{"compound": "pyrite-type SiN2", "system": "(001) plane strained biaxially by -1.2%", "method": "GFN1-xTB (tight binding)", "remark": "doubtful", "conduction-band effective mass [m_0]": 1.83}
{"compound": "cubic H8N2ClF", "space_group": "F-43m, #216", "system": "at p = 7.5 GPa", "method": "WC", "conduction-band effective mass [m_0]": 0.43}
{"compound": "AuC6F5", "space_group": "Cmcm", "method": "r2SCAN+D3(BJ)", "conduction-band effective mass [m_0]": 0.90}
{"compound": "orthorhombic PbH3Br", "space_group": "Cmc21, #36", "system": "at p = 7.5 GPa", "method": "r2SCAN-L", "conduction-band effective mass [m_0]": 0.28}
{"compound": "monoclinic CsGaSe2", "space_group": "C2/c, #15", "method": "DFT-r2SCAN", "remark": "doubtful: two programs disagree under PBEsol", "conduction-band effective mass [m_0]": 0.69}
{"compound": "trigonal TiSeO", "space_group": "P31, #144", "system": "lattice fixed to that of GeSeO", "method": "DFT-PBEsol", "conduction-band effective mass [m_0]": 4.49}
{"compound": "β-GaS", "system": "under uniaxial strain of +1.5% in the [11-20] direction", "method": "MS1", "conduction-band effective mass [m_0]": 0.49}
{"compound": "monoclinic C2H6Zn", "space_group": "P21/c, #14", "system": "at p = 3 GPa", "method": "r2SCAN+D3(BJ)", "conduction-band effective mass [m_0]": 0.90}
{"compound": "monoclinic Mg2CdZnTe4", "space_group": "Cm, #8", "system": "uniaxial ε_[001] = -1.5%, ε_⊥ = 0", "method": "DFT-r2SCAN", "conduction-band effective mass [m_0]": 0.18}
{"compound": "monoclinic C14H8Se2", "space_group": "P21/c, #14", "method": "HSE06+D3(BJ)", "conduction-band effective mass [m_0]": 2.00}
{"compound": "B-Ta2O5", "space_group": "C2/c", "system": "+2% biaxial strain in the (100) plane", "method": "DFT (LDA)", "conduction-band effective mass [m_0]": 1.23}
{"compound": "Al4PAsSb2", "space_group": "Cm", "method": "DFT-HSE06", "conduction-band effective mass [m_0]": 0.34}
{"compound": "Fe4Sb4Se3S", "space_group": "P1", "method": "DFT-PBEsol", "conduction-band effective mass [m_0]": 0.86}
{"compound": "rhombohedral As2S2Se", "space_group": "R3m, #160", "system": "(0001) plane strained biaxially by +0.5%", "method": "HLE17", "conduction-band effective mass [m_0]": 0.22}
{"compound": "monoclinic SnSi4O9", "space_group": "C2, #5", "method": "DFT-r2SCAN", "remark": "doubtful", "conduction-band effective mass [m_0]": 1.44}
{"compound": "K2NiF4-type Ca2GeO4", "system": "(001) plane strained biaxially by +0.75%", "method": "DFT-HSE06", "conduction-band effective mass [m_0]": 0.41}
{"compound": "tetragonal CdAt2", "space_group": "I-42d, #122", "method": "r2SCAN+rVV10", "conduction-band effective mass [m_0]": 0.24}
{"compound": "monoclinic Ag3Cd2PO6", "space_group": "C2/m, #12", "method": "DFT-r2SCAN", "conduction-band effective mass [m_0]": 0.33}
{"compound": "monoclinic W2Mo2S2Te5Se", "space_group": "Cm, #8", "system": "(001) plane strained biaxially by -1.5%", "method": "rev-vdW-DF2", "conduction-band effective mass [m_0]": 0.55}
{"compound": "orthorhombic Au2AlGaSe4", "space_group": "I222, #23", "method": "HSE06+D3(BJ)", "conduction-band effective mass [m_0]": 0.29}
{"compound": "trigonal HfSnS4", "space_group": "P-3m1, #164", "method": "MGGAC", "conduction-band effective mass [m_0]": 0.69}
{"compound": "rhombohedral Y3BiO6", "space_group": "R-3, #148", "method": "DFT-PBEsol", "conduction-band effective mass [m_0]": 2.71}
{"compound": "SnC2N2Se2", "space_group": "P-1", "system": "at 3 GPa", "method": "rev-vdW-DF2", "conduction-band effective mass [m_0]": 0.97}
{"compound": "C10H10O4Te2", "space_group": "P-1", "system": "at 1 GPa", "method": "r2SCAN+D3(BJ)", "conduction-band effective mass [m_0]": 1.24}